| formula | symmetry | system | method | remark | result |
|---|---|---|---|---|---|
| ligand exchange [Zr(OH)4(H2O)2] + C6H9NO6 → [Zr(C6H6NO6)(OH)(H2O)3] + 2 H2O in water | - | ligand, in any protonation state: nitrilotriacetate | PBE0-D3(BJ)/SMD//B3LYP-D4 with no outer waters | not checked against measurements, and ωB97M-V/SMD's mean absolute error on binding constants is 9.3 log units | log10(Keq) at T = 25 °C 20.9 |
| MgO | - | B replacing Mg adjacent to N replacing O, charge +1, spin 1/2, about Cs symmetry, nucleus: B with 2 O at 1.41 Å, 1 N at 1.44 Å and 3 Mg at 2.43 to 2.47 Å, part of the defect, 1.44 Å from the atom with the most spin | DFT-HSE06 | this charge is never the stable one; in a test radical the isotropic part was over 25% off the all-electron value | smallest-magnitude ¹¹B A-tensor principal component -21.2 MHz; boron-11 HFC principal value (second largest in magnitude) -30.8 MHz; largest-magnitude principal value of A(¹¹B) -35.5 MHz; core-polarization correction to the ¹¹B Fermi-contact hyperfine coupling 2.62 MHz |
| bare Ta(110) | - | surface Ta atom (bonded to 10 Ta, and to 2 C of the adsorbate; 0.1 Å above the adsorbate-free surface's top heavy atom) beside reacted hexafluorobutadiene (split into 4 × F (on Ta) and C4F2 (on Ta)), coverage 0.81 per nm² | r2SCAN on r2SCAN+rVV10 geometries | other products may be lower | Ta Bader charge (ground state) 0.32 e; Q_Bader of Ta (final state, incl. core-hole charge) -0.39 e |
| scandium-doped Hf0.75Zr0.25O2 in the polar Pca2_1 phase, Sc on 12.5% of cation sites with compensating V_O on 3.12% of O sites | - | at zero stress, single quasirandom Hf21Zr7Sc4O62 supercell without domain walls, tensor axes: 1 long axis, 3 along P (P = 0 in fluorite) | DFT-r2SCAN | not checked against measurements | piezoelectric coefficient d31 0.4 pm/V; piezoelectric coefficient d32 -3.4 pm/V; piezoelectric coefficient d15 0.4 pm/V; piezoelectric coefficient d24 9.6 pm/V |
| SiC | P6_3mc, no. 186 | Si-site Ta impurity at the basal 90° Shockley partial dislocation with C core, 4H polytype, Burgers vector 1/3⟨1-100⟩, line along ⟨11-20⟩, glide plane (0001), core structure: glide set, with the double-period reconstruction, one defect per 12.3 Å of line | DFT-r2SCAN | this method missed its lab check in Si; an electronic state is unsure | defect–dislocation interaction energy, attraction counted as positive, Fermi energy 0.48 eV above the valence band edge 0.86 eV; defect–dislocation interaction energy, attraction counted as positive, Fermi energy 2.4 eV above the valence band edge 3.25 eV |
| initially bare anatase TiO2(001), after adsorbing 7.0 HCl per nm² | - | 1.28 nm² cell | r2SCAN+rVV10 | a rebuilt layer, which a real surface needn't reach; the starting surface has a lower form | mean Bader charge before the modification, lifted surface O bonded to 2 H of the added atoms -1.10 e; mean net Bader charge after modification, lifted surface O atoms bonded to 2 added H atoms -1.23 e; avg. O–Ti backbond length, pre-modification (only bonds left intact, raised surface O with 2 added H attached) 1.742 Å; final mean length of the O–Ti back bonds that survive modification, for surface O lifted and bonded to 2 added H 2.087 Å |
| amorphous multicomponent oxide with In, Ga and Zn cations in a mole ratio of 10:1:1 | - | O atom (bonded to 3 In at 2.05 to 2.19 Å), no defects, quench #6 | HSE06 on r2SCAN geometries | such values missed their lab check; a learned potential made the glass | ¹⁷O quadrupolar coupling constant C_Q 3.56 MHz |
| O-vacancy defect near the interface between Al2O3 and Si(001) | - | 6.7 Å into amorphous Al2O3 from interface 2, the lower (001) face of Si against Al2O3, site bonded to 3 Al | DFT-r2SCAN | one site in one model; a lower structure may be missing; the same calculation in HSE06 missed its lab check | +2/+1 CTL with respect to the VBM of Si 0.46 eV |
| wet-etch reaction in which aqueous NH2O⁻ breaks the Ge-Ge bond of germanium modeled as a GeH(OH)2-GeH3 cluster | - | associative pathway, 3 additional explicit waters, etchant concentration 1 mol/L | ωB97M-V/SMD//B3LYP-D4 | this method missed its lab check; ωB97M-V's barriers for Ge and SiGe are far above those from measured etch rates | ΔG‡ component at 25 °C from the electronic energy in vacuum -89.1 kJ mol⁻¹; implicit-solvent correction to the activation free energy at 25 °C 106.0 kJ mol⁻¹; contribution of the zero-point energy change to the free energy of activation at 25 °C -2.7 kJ mol⁻¹; thermal enthalpy correction to ΔG‡ (excluding ZPE) at 25 °C -1.5 kJ mol⁻¹; −TΔS‡ at 25 °C 57.0 kJ mol⁻¹ |
| the transition state of the gas-phase protolysis NbCl5 + CH3SH → Nb(CH3S)Cl4 + HCl | - | singlet path | ωB97X-D3(BJ) | - | modulus of the imaginary frequency ω‡ 493 cm-1; sum of Hirshfeld atomic charges Σq over the fragment from reactant 1 -0.03 e |
| Ru(cymene)(chd) + CH3 → Ru(cyclo[C(C(CH3)2)CHCHC(CH3)CHCH])(chd) + CH4 in the gas phase | - | chd: 1,3-cyclohexadiene, cymene: p-cymene | ωB97X-D3(BJ) | - | Hirshfeld atomic charge of ruthenium in product 1 0.33 e; newly formed C–H bond distance in product 2 1.10 Å; Mayer bond order of the new C-H bond in the second product 1.00; Hirshfeld charge of the carbon atom in the second product -0.17 e |
| Ni diffusing along the Σ11 (113)[1-10] STGB of fcc Rh | - | - | DFT-r2SCAN | this method missed its lab check | segregation energy from the Rh lattice interior, most stable bulk site as reference (negative = stable segregation) -0.08 eV |
| SiO2(101) (α-cristobalite, single SiOH: 4.9 nm⁻²) | - | Si atom (in a molecule with no bond to the surface; bonded to N and 3 C) of intact adsorbed SiMe3(NH2), 0.61 nm⁻² coverage | r2SCAN on r2SCAN+rVV10 geometries | - | Si Bader charge (ground state) 2.85 e; Q_Bader of Si (final state, incl. core-hole charge) 2.07 e; increase in the adsorbate's Bader electron population with the core hole (an overestimate of the charge transfer) 0.07 |
| amorphous In-Ga-Zn oxide (In:Ga:Zn = 4:1:1) | - | Ga atom (bonded to 5 O at 1.83 to 2.14 Å), defect-free, quenched sample 7 | HSE06 on r2SCAN geometries | such values missed their lab check; a learned potential made the glass | C_Q(⁷¹Ga) -15.6 MHz |
| non-crystalline In-Ga oxide of metal composition In:Ga = 1:2 | - | Ga atom (with a share of the trapped electrons; neighbours O at 1.84, 1.90 and 1.93 Å; nearest metal Ga at 2.62 Å; 1.62 Å from the defect) at an O vacancy with one H 2.3 Å away (charge -1; as H on metal; the missing O was bonded to 1 In and 3 Ga; the metals nearest to the vacant site are Ga at 1.6 Å, Ga at 1.7 Å, Ga at 2.3 Å, In at 2.7 Å and Ga at 3.3 Å) | DFT-r2SCAN | not checked against measurements; a learned potential made the glass; metals trap two of the electrons, and in HSE06 such forms are almost never as stable as charge +1; without the cell's charged background, about 0.2 eV higher per unit of positive charge; with the core hole its sign may differ | initial-state Ga 1s core-level binding energy shift relative to the Ga average in the defect-free film -0.07 eV; initial-state Ga 1s core-level shift (CLS) from the same atom's binding energy in the pristine structure 0.14 eV |
| mono-Cl-terminated Si(100)-(2×1) (one Cl bonded to each dimer atom) | - | etch step Cl(g) → Cl (on its neighbour Si), with the surface's C-Si (the named bond) parted (the first reaction of Cl• near the C-Si dimer bond of (*Si)2(*SiCl)CCl; C in place of the reacting Si atom), 1.18 nm^2 surface supercell | RPBE//r2SCAN+rVV10 | not checked against measurements; its electronic state is in doubt; without the halogen atom's spin-orbit coupling | E(product) − E(separated reactants) -1.45 eV |